Computed values

r2SCAN meta-GGA run on Ga5Zn3Sr2 (space group Ibam) finished: dNN(Zn–Ga) = 2.52 Å, minimum Ga–Ga interatomic distance = 2.61 Å, dNN(Sr–Ga) = 3.29 Å
r2SCAN meta-GGA run on PtMoSi (space group Pnma) finished: dNN(Pt–Si) = 2.36 Å, dNN(Mo–Si) = 2.45 Å
r2SCAN meta-GGA run on YAc(CN2)3 (space group R3) finished: dNN(C–N) = 1.22 Å, dNN(Y–N) = 2.33 Å, dNN(Ac–N) = 2.61 Å
r2SCAN meta-GGA run on Al4Co3 (space group R-3m) finished: dNN(Co–Al) = 2.39 Å
r2SCAN meta-GGA run on Ta6RuRh (space group I4/mmm) finished: dNN(Ta–Rh) = 2.78 Å, dNN(Ta–Ru) = 2.78 Å, minimum Ta–Ta interatomic distance = 2.82 Å
r2SCAN meta-GGA run on Zn7La (space group Immm) finished: minimum Zn–Zn interatomic distance = 2.43 Å, dNN(La–Zn) = 3.18 Å
r2SCAN meta-GGA run on HfNbN (space group P4/nmm) finished: dNN(Hf–N) = 2.19 Å, dNN(Nb–N) = 2.21 Å
r²SCAN+rVV10 run on Zr3UNa4Te8 (space group R-3m) finished: dNN(Zr–Te) = 2.96 Å, dNN(Na–Te) = 3.07 Å, dNN(U–Te) = 3.08 Å
r²SCAN+rVV10 run on SmSrNaCl6 (space group P-31c) finished: dNN(Sm–Cl) = 2.70 Å, dNN(Na–Cl) = 2.76 Å, dNN(Sr–Cl) = 2.90 Å
r2SCAN meta-GGA run on ZnCd2PbF8 (space group P2/m) finished: dNN(Zn–F) = 2.03 Å, dNN(Cd–F) = 2.21 Å, dNN(Pb–F) = 2.39 Å
r²SCAN+U run on CsGeVF6 (space group P1) finished: dNN(V–F) = 1.82 Å, dNN(Ge–F) = 1.92 Å, dNN(Cs–F) = 2.95 Å
r2SCAN meta-GGA run on Na5CuO4H2 (space group Pnma) finished: dNN(O–H) = 0.97 Å, dNN(Cu–O) = 1.77 Å, dNN(Na–O) = 2.23 Å
r2SCAN meta-GGA run on Au6Y2Si3 (space group P-62m) finished: dNN(Au–Si) = 2.39 Å, dNN(Y–Au) = 3.04 Å
r2SCAN meta-GGA run on MgTiIr2 (space group P4/mmm) finished: dNN(Ti–Ir) = 2.64 Å, dNN(Mg–Ir) = 2.72 Å
r2SCAN meta-GGA run on Bi2Pd3Se (space group C2/c) finished: dNN(Pd–Se) = 2.62 Å, dNN(Pd–Bi) = 2.80 Å
r²SCAN+U run on perovskite NiDyO3 (space group Pnma) finished: dNN(Ni–O) = 1.93 Å, dNN(Dy–O) = 2.24 Å
r2SCAN meta-GGA run on CrMn2Rh9 (space group P4/mmm) finished: dNN(Cr–Rh) = 2.66 Å, minimum Rh–Rh interatomic distance = 2.66 Å, dNN(Mn–Rh) = 2.68 Å
r²SCAN+U run on CaNi2O4 (space group Pbcm) finished: dNN(Ni–O) = 1.87 Å, dNN(Ca–O) = 2.23 Å
r²SCAN+rVV10 run on Cs3YPu2Se6 (space group C2/m) finished: dNN(Y–Se) = 2.89 Å, dNN(Pu–Se) = 2.94 Å, dNN(Cs–Se) = 3.57 Å
r2SCAN meta-GGA run on Pu3NaCs4O12 (space group Im-3m) finished: dNN(Pu–O) = 1.84 Å, dNN(Na–O) = 2.57 Å, dNN(Cs–O) = 3.12 Å
r²SCAN+rVV10 run on AgKRbP (space group P2_1/m) finished: dNN(Ag–P) = 2.44 Å, dNN(K–P) = 3.33 Å, dNN(Rb–K) = 3.40 Å
r2SCAN meta-GGA run on Ag5KS3 (space group P-62c) finished: dNN(Ag–S) = 2.40 Å, dNN(K–S) = 3.20 Å
r2SCAN meta-GGA run on Au2RhMn (space group P4/mmm) finished: minimum Au–Au interatomic distance = 2.80 Å, dNN(Mn–Rh) = 2.80 Å
r2SCAN meta-GGA run on Ga8Ru3Y3 (space group Immm) finished: dNN(Ru–Ga) = 2.50 Å, dNN(Y–Ru) = 2.95 Å, dNN(Y–Ga) = 3.00 Å
r2SCAN meta-GGA run on Co2TiHf2Si3 (space group Cmcm) finished: dNN(Co–Si) = 2.23 Å, dNN(Ti–Si) = 2.57 Å, dNN(Hf–Si) = 2.70 Å
r2SCAN meta-GGA run on InSbO4 (space group P2_1/c) finished: dNN(Sb–O) = 1.95 Å, dNN(In–O) = 2.13 Å
r²SCAN+rVV10 run on Ca2HgCl6 (space group C2/m) finished: dNN(Hg–Cl) = 2.69 Å, dNN(Ca–Cl) = 2.72 Å
r2SCAN meta-GGA run on Au2Cu3Pd4 (space group C2/m) finished: minimum Cu–Cu interatomic distance = 2.57 Å, dNN(Pd–Cu) = 2.64 Å, dNN(Cu–Au) = 2.68 Å
r2SCAN meta-GGA run on Sc2EuSe4 (space group Pnma) finished: dNN(Sc–Se) = 2.67 Å, dNN(Eu–Se) = 3.10 Å
r²SCAN+rVV10 run on Y4Se2S (space group R-3m) finished: dNN(Y–S) = 2.74 Å, dNN(Y–Se) = 2.87 Å
r2SCAN meta-GGA run on Sc2PtAu (space group Fm-3m) finished: dNN(Sc–Au) = 2.89 Å, dNN(Sc–Pt) = 2.89 Å
r2SCAN meta-GGA run on Am2MnO2Se2 (space group P-4m2) finished: dNN(Am–O) = 2.32 Å, dNN(Mn–Se) = 2.53 Å